Computed values

Task: estimate the r2SCAN with a full core hole result for an O atom (neighbours Ga at 1.87 Å (which has 4 O), Ga at 2.06 Å (5 O), In at 2.12 Å (6 O)) in amorphous InGaO_x (In/Ga = 1/5) (melt-quench model no. 4, without defects, 1 eV smearing, energy calibration from the experimental ZnO peak position) (remark: such values missed their lab check; a learned potential made the glass).
Answer: onset of the O K-edge absorption (where the cross-section reaches 0.25 Mb) 531.85 eV, centroid of the O K-edge absorption (over 528 to 548 eV) 538.54 eV, peak energy of the O K-edge absorption (1st of 3 peaks) 533.8 eV, peak energy of the O K-edge absorption (2nd of 3 peaks) 537.9 eV and peak energy of the O K-edge absorption (3rd of 3 peaks) 540.4 eV

Q: What does HISS give for Mo on Al's site in wurtzite AlN (P63mc) (net spin 1 μB at charge +2 and 2 μB at charge +1) (remark: such values missed their lab check)?
A: The emission width at 0 K (electron capture at charge +2) is 0.61 eV and the emission width at 0 K (hole capture at charge +1) is 0.58 eV.